* TiSi2 (Fddd), interstitial Si, with a the shortest axis and c the longest: PBEsol + defect scattering theory (remark: not checked against measurements; a host atom left its site as it relaxed; another form has nearly the same energy) isotropic average of the dilute-limit defect resistivity per at.% 8.44 μΩ cm per at.%
* AlCl on Al/Co-terminated CoAl(110): r²SCAN+rVV10//rev-vdW-DF2 (remark: the same calculation in rev-vdW-DF2 missed its lab check; the slab's lower magnetic state isn't used) surface binding energy of the adsorbate, E_b (negative if bound) -3.54 eV, formation energy relative to Al(s), HCl(g) and H₂(g) -2.77 eV
* wurtzite AlN alloyed with La at 8.33% of the cation sites, (0001) growth plane, -3% biaxial strain, one quasi-random Al₄₄La₄N₄₈ simulation cell, free of domain walls: DFT (PBEsol) (remark: not checked against measurements) piezoelectric constant e33 1.10 C m⁻², piezoelectric constant e31 -0.74 C m⁻², piezoelectric constant e15 -0.70 C m⁻², effective piezoelectric stress coefficient e31,f of a clamped film -1.08 C m⁻²
* sixth transition state in the aqueous cleavage of the Si-N bond of Si(OH)-NH at a corner of the cage Si4(NH)6, whose other corners bear H (a cluster model of silicon nitride) by water (helped by H3PO4), 3 further explicit waters, etchant at 1 mol/L, associative path; at this point: Si-N breaks: B3LYP-D4/C-PCM Si-N bond distance (bond to the leaving group) 2.452 angstrom, absolute value of the imaginary frequency 175 cm⁻¹
* unsupported 2-cation-layer (001) slab cleaved from ferroelectric o-HfO₂ (Pca21), c as the polar axis, 1 O²⁻ taken from the negative surface and placed on the positive one per 1×2 cell of area 52 Å², polarity that of the as-cut slab: HSE06 on r²SCAN+rVV10 geometries (remark: not checked against measurements; the film left that phase as it relaxed, and what it became depends on the search; rough, as the bare film leaves this phase) surface charge-pair formation energy E_f with respect to the clean film (per pair, negative when favoured) 0.110 eV
* bare NiAl(110) surface, Sn atom (bonded to 4 N, and to Ni of the surface) of intact adsorbed Sn(NMe2)4, surface concentration Γ = 1.08 nm⁻²: r²SCAN ΔSCF on r²SCAN+rVV10 geometries (remark: not checked against measurements; partly dissociated, with a bond stretched by over 18%) core-level Sn 3d5/2 binding-energy shift (relative to Sn bonded to 4 N in gaseous Sn(NMe2)4, after adding the adsorbate-free surface's work function) -0.79 eV, initial-state part of the Sn 3d5/2 shift (relative to Sn bonded to 4 N in gaseous Sn(NMe2)4, after adding the adsorbate-free surface's work function) 1.59 eV, final-state (screening) part of the Sn 3d5/2 shift (relative to Sn bonded to 4 N in gaseous Sn(NMe2)4, after adding the adsorbate-free surface's work function) -2.38 eV
* amorphous In2O3, In atom (bonded to 5 O and 1 H; to 6 O without the defect; 1.86 Å from the defect) at interstitial H (charge -1; as H on metal; nearest metals In at 1.8 Å, In at 1.9 Å, In at 3.2 Å, In at 3.3 Å and In at 3.4 Å): r2SCAN meta-GGA (remark: not checked against measurements; a learned potential made the glass; usually not the lowest form at this charge; includes a lasting rearrangement of the glass; without the cell's charged background, about 0.2 eV higher per unit of positive charge; with the core hole its sign may differ) initial-state In 1s core-level binding energy shift relative to the In average in the defect-free film -0.17 eV, initial-state In 1s core-level shift (CLS) from the same atom's binding energy in the pristine structure -0.23 eV
* gaseous CF2ClBr, name: bromochlorodifluoromethane: PBE0-D3(BJ)//ωB97X-D3(BJ) vertical ionization energy 11.15 eV, first adiabatic ionization energy 10.80 eV
* InGaZnO₄ in the amorphous state, O atom (bonded to 2 In and 1 Ga; 2.75 Å from the defect) at interstitial H (charge +1; as a hydroxyl; nearest metals In at 2.3 Å, Ga at 2.4 Å, In at 2.5 Å, Ga at 2.6 Å and Ga at 2.9 Å): LAK on r²SCAN geometries (remark: such values missed their lab check; a learned potential made the glass) nuclear quadrupole coupling constant C_Q of ¹⁷O 4.99 MHz
* gas-phase reaction BFCl2 → BFCl + Cl: a collision-limit estimate on ωB97M-V//PBE0-D3(BJ) (remark: not checked against measurements) log10 of the upper-bound first-order rate constant (s⁻¹) in the high-pressure limit at 200 °C -39.2, log10 of the upper-bound first-order rate constant (s⁻¹) in the high-pressure limit at 300 °C -29.3, log10 of the upper-bound first-order rate constant (s⁻¹) in the high-pressure limit at 400 °C -22.4
* Sn at the Σ13 (510)[001] symmetric tilt grain boundary in bcc Mo, substituting for Mo, 1.32 solute atoms per nm²: LAK + Landauer transport (remark: the same calculation in r2SCAN missed its lab check on pure metals' clean boundaries; may not be converged) Δγ_GB (specific resistance change from the clean GB) 0.218 fΩ m², area-normalized resistance 0.843 fΩ m², electron reflection coefficient R (mean) 50.1 %, conductance per area from the Landauer formula 0.5945 ×10¹⁵ S/m²
* Ir adatom on a free-standing 1T-PtS₂ monolayer with a nearest-neighbour S divacancy across the layer, one vacancy in the top and one in the bottom face: RPBE on r²SCAN+rVV10 geometries (remark: the same calculation in r2SCAN+rVV10 missed its lab check; the empty opening is metastable; a lower state that displaces an atom of the sheet isn't counted) E_sheet + E_free atom − E_sheet+atom at the most stable site 4.29 eV, ΔE_min (ref. adatom on pristine sheet) -1.41 eV
* isolated neutral F–Cs diatomic system, lowest-lying state found, taken as positive with the positive pole at Cs: scalar-relativistic r²SCAN dipole moment with the atoms 0.5 Å apart 0.13 D, dipole moment with the atoms 0.6 Å apart 3.89 D, dipole moment with the atoms 0.7 Å apart 4.76 D, dipole moment with the atoms 0.8 Å apart 3.40 D, dipole moment with the atoms 0.9 Å apart 1.24 D, dipole moment with the atoms 1 Å apart -0.05 D
* gas-phase reaction Co(acac)2 → Co(acac) + acac, acac: acetylacetonato: ωB97M(2)//PBE0-D3(BJ) (remark: not checked against measurements) enthalpy of bond dissociation at 298 K 424.8 kJ/mol
* bare (0001) surface of α-Al₂O₃, C atom (bonded to 2 H, N and C; one of 4 alike) of intact adsorbed Zr(NEtMe)4, surface concentration Γ = 0.73 nm⁻²: r²SCAN ΔSCF on r²SCAN+rVV10 geometries (remark: not checked against measurements) core-level C 1s binding-energy shift (relative to C bonded to 2 H, N and C in gaseous Zr(NEtMe)4) -0.21 eV, initial-state part of the C 1s shift (relative to C bonded to 2 H, N and C in gaseous Zr(NEtMe)4) 0.66 eV, final-state (screening) part of the C 1s shift (relative to C bonded to 2 H, N and C in gaseous Zr(NEtMe)4) -0.87 eV
* a-In–Ga–Zn–O with cation ratio In:Ga:Zn = 1:1:2, O atom (bonded to 1 In and 3 Zn; 2.19 Å from the defect) at an O vacancy (charge 0; the missing O was bonded to 2 In and 2 Zn; nearest metals Zn at 1.7 Å, In at 2.2 Å, In at 2.6 Å, Zn at 3.0 Å and Ga at 3.1 Å): r2SCAN meta-GGA (remark: such values missed their lab check; a learned potential made the glass; the sign means little, as η is near 1) nuclear quadrupole coupling constant C_Q of ¹⁷O -3.04 MHz, quadrupole asymmetry parameter η 0.99